## PtZrSbS4Br3 in P-1
r2SCAN+rVV10 results
volume: 27 Å³ per atom

## PdSnIrSbS2 in Pca21
r2SCAN+rVV10 results
net moment: 0.0 μB per atom